gaseous Mg(OH)(acac), name: (acetylacetonato)(hydroxo)magnesium by ωB97M-V//ωB97X-D3(BJ) => C 2p share of the extra electron's orbital in the relaxed anion 62 %, O 2p share of the extra electron's orbital in the relaxed anion 23 %, H 1s share of the extra electron's orbital in the relaxed anion 9 %, share of the extra electron's orbital in the relaxed anion that lies outside the free atoms' occupied shells 6 %, root-mean-square radius of the extra electron's orbital in the relaxed anion 2.1 Å